Calculated properties

Ca24Hf3NbO32 (space group P4/mmm) | r2SCAN meta-GGA | formation energy -3.30 eV per atom
olivine-type Cd2GeO4 (space group Pnma) | HSEsol | formation energy -1.47 eV per atom